{"compound": "an O vacancy in amorphous InGaZnO4 of low density (4.75 g/cm³)", "system": "168-atom sample no. 4, Fermi level at the conduction band minimum, against ½O2", "method": "HSE", "remark": "a learned potential made the glass; not checked against measurements", "defect formation energy at the lowest-energy site, q = +2 [eV]": 2.67}